First-principles data

compound, system, theory, remark, result
formation of Si₂Cl₆ from SiCl₄ and SiCl₂ via gas-phase insertion, -, PW6B95-D3(BJ)//ωB97X-D3(BJ), -, ΔH_rxn at 298 K -140.8 kJ/mol
the gas-phase reaction Hf(MeCp)2Me(OMe) + HF → Hf(MeCp)MeF(OMe) + MeCpH, -, CCSD(T)//PBE0-D3(BJ), not checked against measurements, enthalpy of reaction at 298 K -43.8 kJ/mol
the gas-phase reaction SiI3OCH(CH2N(CH3)2)(CH3) → CH3N(CH3)CH2CHCH2 + SiI3OH, -, ωB97M(2)//PBE0-D3(BJ), not checked against measurements, enthalpy of reaction at 298 K 81.3 kJ/mol
gas-phase reaction AlH2Cp → AlH + CpH, -, rev-vdW-DF2//PBE0-D3(BJ), the same calculation in ωB97M-V missed its lab check, enthalpy of reaction at 298 K 189.1 kJ/mol
gas-phase reaction Mg(OEt)2 → MgH(OEt) + MeCHO, -, PBE0-D3(BJ), not checked against measurements, enthalpy of reaction at 298 K 170.1 kJ/mol; molar reaction entropy Δ_rS_m at 298 K and 1 bar 156 J/(mol K)
gas-phase reaction Rh(iPr-amd)(CO)2 + H2 → RhH(CO)2 + HiPr-amd, "iPr-amd: N,N'-diisopropylacetamidinato", PBE0-D3(BJ), not checked against measurements, enthalpy of reaction at 298 K 129.5 kJ/mol; molar reaction entropy Δ_rS_m at 298 K and 1 bar 87 J/(mol K)
gas-phase ligand exchange between Ir(CH₂CHCH₂)(CO)₃ and AlH₃ to form IrH(CO)₃ and AlH₂(CH₂CHCH₂), -, r2SCAN-D4//ωB97X-D3(BJ), not checked against measurements, ΔH_rxn at 298 K -16.6 kJ/mol
gas-phase reaction Te(NHMe)2 → TeH(NHMe) + HN=CH2, -, r2SCAN-D4//PBE0-D3(BJ), not checked against measurements, enthalpy of reaction at 298 K 88.4 kJ/mol
gas-phase reaction HfCpCl3 + SiH(NH2)3 → HfHCpCl2 + SiCl(NH2)3, second reactant: a molecular model of a hydride on nitride; surface modeled: silicon nitride, PBE0-D3(BJ)//ωB97X-D3(BJ), not checked against measurements, ΔH_rxn at 298 K 74.4 kJ/mol
gas-phase ligand exchange between PtCl₂(CO)₂ and SiH₂I₂ to form PtClI(CO)₂ and SiH₂ClI, -, PW6B95-D3(BJ)//ωB97X-D3(BJ), not checked against measurements, ΔH_rxn at 298 K -51.5 kJ/mol
"MoCl₄ + H₂O → MoH(OH)Cl₄ (gas phase, oxidative addition)", -, PW6B95-D3(BJ)//ωB97X-D3(BJ), the same calculation in ωB97M-V missed its lab check on transition metals' reaction enthalpies, ΔH_rxn at 298 K 115.3 kJ/mol
gas-phase reaction Rh2Cl2(CO)4 → Rh2Cl2(CO)3 + CO, -, r2SCAN-D4//PBE0-D3(BJ), not checked against measurements, enthalpy of reaction at 298 K 235.0 kJ/mol
gas-phase reaction Y(EtCp)3 + HF → Y(EtCp)2F + EtCpH, -, ωB97M(2)//PBE0-D3(BJ), not checked against measurements, enthalpy of reaction at 298 K -42.9 kJ/mol
abstraction ZrF₄(g) + CH₃(g) → ZrF₃(g) + CH₃F(g), -, PW6B95-D3(BJ)//ωB97X-D3(BJ), the same calculation in ωB97M-V missed its lab check on transition metals' reaction enthalpies, ΔH_rxn at 298 K 178.4 kJ/mol
the gas-phase reaction Al(C2H5)2(dmap) → AlH(C2H5)(dmap) + C2H4, dmap: 1-dimethylamino-2-propoxide, r2SCAN+rVV10//PBE0-D3(BJ), the same calculation in ωB97M-V missed its lab check, enthalpy of reaction at 298 K 125.0 kJ/mol
gas-phase reaction AlH2(NHMe) → AlH + MeNH2, -, r2SCAN-D4//PBE0-D3(BJ), not checked against measurements, enthalpy of reaction at 298 K 236.5 kJ/mol